an isolated pair of neutral P and Ar atoms, lowest electronic state found, relative to the separate atoms
functional: scalar-relativistic r2SCAN
remark: not checked against measurements
V(r = 1.6 Å): 7.156 eV
V(r = 1.8 Å): 3.862 eV
V(r = 2 Å): 2.524 eV
V(r = 2.2 Å): 2.011 eV
V(r = 2.4 Å): 1.147 eV
V(r = 2.6 Å): 0.630 eV

hydroxylated MgO(111) with 13.1 bridging OH groups nm⁻², reaction O-H* + HfCl4 → O-HfCl3* + HCl (first ligand exchange), surface cell area 0.91 nm²
functional: transition-state theory on RPBE//r2SCAN+rVV10
remark: r2SCAN+rVV10 missed its lab check on barriers
common logarithm of the rate constant in s⁻¹ for the adsorbed reactant to cross the barrier at 100 °C: 8.8
common logarithm of the rate constant in s⁻¹ for the adsorbed reactant to cross the barrier at 200 °C: 9.7
common logarithm of the rate constant in s⁻¹ for the adsorbed reactant to cross the barrier at 300 °C: 10.3
common logarithm of the rate constant in s⁻¹ for the adsorbed reactant to cross the barrier at 400 °C: 10.7

rock salt GaN with Zn on 18.8% of the cation sites and compensating vacancies on 6.25% of the N sites, stress-free, one quasi-random Ga39Zn9N45 cell
functional: r2SCAN+rVV10
remark: this method missed its lab check
ΔE relative to wurtzite: 638.3 meV per formula unit

amorphous SiO₂ with 4.1 OH per 100 Å² of surface, reaction C3H9OSi* + H* → C3H10OSi at a full inhibitor layer of (diethylamino)trimethylsilane (bound by SiMe3(NEt2) + H* → SiC3H9* + C4H11N; 2.8 per nm²), 1.45 nm² surface unit cell
functional: transition-state theory on r2SCAN+rVV10
remark: this method missed its lab check on layers' densities and losses; a lower path may exist; an unconfirmed saddle; one patch of a glass that a learned potential made; the slab has a lower form; with estimated vibrations
Arrhenius activation energy in the forward direction at 250 °C: 1.53 eV
common logarithm of the preexponential factor (in s⁻¹) of the forward rate constant at 250 °C: 13.5
250 °C rate constant in the forward direction, as log10(k/s⁻¹): -1.3
log10 kr (reverse reaction, kr in s⁻¹) at 250 °C: 11.4

polar orthorhombic (Pca21) ZrO2 with Ce on 6.25% of the cation sites, clamped to the polar phase's (001) plane at -3% biaxial strain, in its own lowest orientation, one quasi-random Zr30Ce2O64 cell
functional: r2SCAN+rVV10
remark: not checked against measurements
smallest pseudocubic lattice constant: 4.935 Å
intermediate pseudocubic lattice constant: 5.130 Å
longest pseudocubic axis: 5.349 Å

the reaction N2* → 2 N* on Si-terminated tetragonal MoSi2(112) precovered with 9.7 N per nm², 1.24 nm² cell
functional: rev-vdW-DF2
remark: the layer has a lower arrangement that the search missed; the surface itself rearranges; may include a further rebuilding of the surface
dTS(N–N) of the breaking bond: 1.78 Å
magnitude of the TS imaginary frequency with the slab atoms held fixed: 646 cm^-1
net atomic Bader charges summed over the adsorbate in the transition state: -2.95 e
ZPE(TS) − ZPE(reactant state): 0.00 eV

HfZrO4 (space group Pc), C on O's site next to N on O's site, polar orthorhombic phase, Hf and Zr in alternate (001) planes, charge -1, on the O site with 2 Hf at 2.12 to 2.24 Å and 2 Zr at 2.15 to 2.26 Å and the O site with 2 Zr at 2.04 to 2.16 Å and 1 Hf at 2.13 Å
functional: r2SCAN
QTAIM charge of a single O atom 4.3 Å away from the defect centre: -1.34 e
QTAIM charge of a single Hf atom 4.4 Å away from the defect centre: 2.65 e

amorphous In-Ga-O with In:Ga = 1:5, O atom (bonded to 3 Ga; 2.55 Å from the defect) at interstitial H (charge +1; as a hydroxyl; nearest metals Ga at 2.4 Å, Ga at 2.5 Å, In at 2.5 Å, Ga at 2.8 Å and Ga at 2.9 Å)
functional: LAK on r2SCAN geometries
remark: such values missed their lab check; a learned potential made the glass
¹⁷O C_Q: 5.38 MHz

isolated Cr⁰–Xe⁰ atom pair, pair energy minus the sum of the isolated-atom energies, lowest state found
functional: scalar-relativistic MP2
remark: not checked against measurements; less sure, as one determinant describes the pair poorly
V(r = 0.4 Å): 3895.5 eV
V(r = 1.6 Å): 18.38 eV
V(r = 1.8 Å): 8.807 eV

amorphous HfO₂/amorphous SiO₂ heterostructure, added Ti atom (bonded to 6 O at 1.78 to 2.27 Å; 0.4 Å into the amorphous HfO2 from the interface) at Ti on Hf's site (charge 0; 0.4 Å into the amorphous HfO2 from the interface) in a stack
functional: PBEsol ΔSCF on HSE06 geometries
remark: atoms' shifts narrowly missed their lab check; one small model of the interface; a final state kept from drawing electrons into an empty level
Ti 2p3/2 binding energy relative to the valence band maximum of amorphous HfO₂, calibrated to one measured peak: 456.87 eV

fcc Rh(100) with 7.8 × 10¹⁴ N atoms/cm², randomly deposited and annealed, configurational average (2 samples), supercell area A = 116 Å²
functional: LAK + Boltzmann transport
remark: the same calculation in r2SCAN missed its lab check
surface diffuseness 1 − p (0 = fully specular): 0.768
dρ/d(1/t) per surface in the thick-film limit: 5.07 μΩ cm nm

O on N's site in a stack of amorphous HfO2 and amorphous SiO2 between TiN(001) electrodes with 1.7 more O per nm², 4.2 Å inside the electrode from interface 1 (with the amorphous HfO2), at a site bonded to 6 Ti, 8.6×10¹³ per cm²
functional: HSE06
remark: one site in one model; not checked against measurements
E_form (EF = electrode Fermi level, μ referenced to molecular O₂ and N₂): -1.47 eV

(O₂)_i in a-InGaZnO₄, mean over near-void sites
functional: DD-PBE0
remark: a learned potential made the glass; not checked against measurements, and a related check on crystals missed
charge-state transition level (0/-2) under the CBM: 1.00 eV
charge-state transition level (0/-1) under the CBM: 1.18 eV
charge-state transition level (-1/-2) under the CBM: 0.81 eV

amorphous SiO₂ sandwiched between W(110) electrodes with 1.8 additional O atoms/nm², O atom (bonded to 1 Si at 1.61 Å and 1 W at 1.95 Å with an angle of 135°; 2.2 Å into the amorphous SiO2 from the electrode's outer plane) in a stack
functional: PBEsol ΔSCF on r2SCAN geometries
remark: atoms' shifts narrowly missed their lab check; one small model of the interface; the stack has a lower, rebuilt form; the oxide's binding energies are probably too high
binding energy of the oxygen 1s core level from the Fermi energy, calibrated using one experimental line: 531.08 eV

OH-terminated wz-CoO(0001), 5.7 bridge-bonded OH per nm², a model for cobalt's native oxide, reaction OH* + Hacac → acac* + H2O (Hacac = acetylacetone (enol)), 1.40 nm² surface unit cell
functional: r2SCAN+rVV10
zero-point vibrational energy (ZPVE) correction to the transition-state energy vs separated reactants: 0.02 eV

amorphous In-Ga oxide (In:Ga = 3:1), In atom (bonded to 5 O; to 6 O without the defect; 3.80 Å from the defect) at an O vacancy holding two H (charge +2; as one H on metal and a hydroxyl; the missing O was bonded to 1 In and 2 Ga; nearest metals In at 1.8 Å, Ga at 1.8 Å, Ga at 2.7 Å, Ga at 2.9 Å and Ga at 3.5 Å)
functional: HSE06 on r2SCAN geometries
remark: such values missed their lab check, which had only other elements; a learned potential made the glass
¹¹⁵In NMR quadrupolar coupling parameter C_Q: 363 MHz